First-principles data

Compound, Space group, System, Functional, Remark, Surface energy σ [J m⁻²]
trigonal NbTi2SiC4, #156, "(11-20) face, 8.1 Å thin film", HSE06, doubtful: it includes the strain energy of another functional's geometry, 1.94
monoclinic InGa4Al, #12, "(010) face, 9.6 Å thin film", HSE06, doubtful: it includes the strain energy of another functional's geometry, 0.42
ScGaN2, Cm, "(010) surface, 5.1 Å film", CHGNet 0.3.0 (machine-learned potential), -, 0.90
Ba2Sr2Ca3, P-1, "(010) surface, 17.0 Å film", PBEsol, -, 0.48
tetragonal LaNi2SnP, #129, "(100) face, 10.6 Å thin film", MS-B86bl, doubtful: it includes the strain energy of another functional's geometry, 1.08
hexagonal Ti3Co2Cu3, #189, "(10-10) face, 11.2 Å thin film", PBEsol, -, 2.71
trigonal ScBN2, #156, "(11-20) face, 4.6 Å thin film", LDA, doubtful: it includes the strain energy of another functional's geometry, 0.07
hexagonal MgYAl, #189, "(10-10) face, 6.3 Å thin film", PET-OMAD-S (machine-learned potential), -, 1.30
tetragonal Ru2Al3, #139, "(101) face, 6.0 Å thin film", r²SCAN, -, 2.69
LiAg3Cl4, I-42m, "(100) surface, 8.7 Å film", MACE-MPA-0+D3(BJ) (machine-learned potential), -, 0.36
rhombohedral YAlCO, #166, "(11-20) face, 3.4 Å thin film", N12, doubtful: it includes the strain energy of another functional's geometry, 1.46
hexagonal YAlSi, #189, "(10-10) face, 18.1 Å thin film", PBEsol, -, 1.38
tetragonal La4AgAl, #123, "(101) face, 10.9 Å thin film", WC, doubtful: it includes the strain energy of another functional's geometry, 1.01
orthorhombic Ag2AlF5, #71, "(100) face, 9.2 Å thin film", PET-MAD-S 1.6 (machine-learned potential), -, 0.68
tetragonal Ge2C, #141, "(110) face, 14.7 Å thin film", r²SCAN, -, 1.25
Pb2SnS3, Imm2, "(100) surface, 8.3 Å film", r²SCAN, -, 0.22